Simulation summary

HSE06 on r2SCAN geometries gives an In atom (bonded to 4 O and 1 H; to 5 O without the defect; 1.83 Å from the defect) at an O vacancy holding one H (charge +1; as H on metal; the missing O was bonded to 3 In and 1 Zn; nearest metals Zn at 1.9 Å, In at 2.0 Å, In at 2.4 Å, In at 2.4 Å and Ga at 3.5 Å) in glassy InGaZnO4 (remark: such values missed their lab check, which had only other elements; a learned potential made the glass) a quadrupole coupling C_Q of ¹¹⁵In of 93 MHz.